DFT results

When Be-doped 4H-SiC (P6₃mc, 3.0×10²¹ cm⁻³, 6.25% of C sites substituted) (neutral dopant in a periodic supercell, quasi-cubic site with 4 Si neighbors, undoped r2SCAN lattice parameters, 3m site symmetry, without SOC) is calculated with DFT-r2SCAN (remark: not checked against measurements; another form is close in energy, and other methods may prefer it), the magnetic moment on Be is 0.06 μB and the magnetic moment on Be's neighbors is 0.06 μB.
We ran DFT-r2SCAN on TiSi2 [No. 180] (C40-type, sheared along [-12-1-3] on the (11-21) plane, remaining stresses relaxed to zero) (remark: not checked against measurements) and found that its engineering shear strain at the peak stress is 24.5 %.
We ran DFT-r2SCAN on C-substituted GaP (F-43m, Ga-site dopant fraction 6.25%, dopant concentration 1.5×10²¹ cm⁻³) (periodic charge-neutral doping, pristine r2SCAN lattice constants, SOC not included) (remark: not checked against measurements) and found that its energy of the conduction valley at L relative to the band edge (undoped host) is 0.186 eV and its energy of the conduction valley at Γ relative to the band edge (undoped host) is 0.485 eV.
We ran PBEsol on HSE06 geometries on hafnium incorporated on the aluminum sublattice complexed with fluorine incorporated on the oxygen sublattice (HfAl–FO) in theta-Al2O3 (charge state -1, S = 1/2, at the O site coordinated by 3 Al (mean bond length 1.83 Å) and the Al site coordinated by 6 O (mean bond length 1.93 Å), approximately C1 symmetry) and found that its net spin on all the Al atoms is 0.30 electrons, its net spin on all the F atoms is 0.05 electrons, its net spin on all the Hf atoms is 0.41 electrons and its net spin on all the O atoms is 0.24 electrons.